Calculated properties

| crystal | symmetry | functional | remark | E_form [eV/atom] | experiment |
|---|---|---|---|---|---|
| trigonal Cd2 S1 Se1 | P3m1, no. 156 | PET-MAD-S 1.6 (machine-learned potential) | - | -0.8 | - |
| rhombohedral Al6 O1 | R-3m, no. 166 | HSE06 | - | -0.5 | - |
| tetragonal Co3 Ta1 | I4/mmm, no. 139 | PBEsol | - | -0.2 | - |
| rhombohedral Gd1 Mg2 Pt9 | R-3m, no. 166 | PET-OMat-S (machine-learned potential) | - | -0.6 | - |
| rhombohedral S2 Sc1 Tl1 | R-3m, no. 166 | MACE-MPA-0 (machine-learned potential) | - | -1.4 | - |
| rhombohedral As2 Sr1 Tl2 | R-3m, no. 166 | PBEsol | - | -0.4 | - |
| tetragonal C1 Si3 | P-4m2, no. 115 | LDA | doubtful: it includes the strain energy of another functional's geometry | 0.2 | - |
| VAg3 | I4/mmm | MACE-MPA-0 (machine-learned potential) | not the ground state | 0.4 | - |
| orthorhombic Ag2 Cu3 Rh4 | Imm2, no. 44 | vdW-DF | doubtful: it includes the strain energy of another functional's geometry | 0.3 | - |
| monoclinic C5H8NO3PS | P21/c, no. 14 | PBEsol+D3 | doubtful: it includes the strain energy of another functional's geometry | -0.6 | - |
| monoclinic As4 Ba1 Ca1 Mn8 | P2/m, no. 10 | r2SCAN | doubtful: the cells may be in different spin or electronic states, so their differences needn't come from the stated change | -0.4 | - |
| AgSbTe2 | Amm2 | HSE06 | doubtful: it includes the strain energy of another functional's geometry | 0.0 | AgSbTe2 (Fm-3m): formation enthalpy -44.5 kJ/mol, or -0.115 eV/atom (298 K, EMF) |
| NaAlSiO4 | I-4 | SevenNet-l3i5 (machine-learned potential) | - | -2.8 | NaAlSiO4 (phase not stated): formation enthalpy -2092.8 kJ/mol (298 K) |
| GdNi2P2 | I4/mmm | PBEsol | - | -1.1 | - |
| rhombohedral Bi1 Ca2 I1 | R-3m, no. 166 | LDA | - | -1.4 | - |
| Ti3WCoAl5 | P4mm | PET-OMat-S (machine-learned potential) | - | -0.3 | - |